Computed values

Calculations on gaseous FeCl2(CO)2⁺ (cation of: dicarbonyldichloroiron) with ωB97M-V//ωB97X-D3(BJ) (remark: a ground state's spin is unsure) yield a multiplicity of the electronic ground state of 6.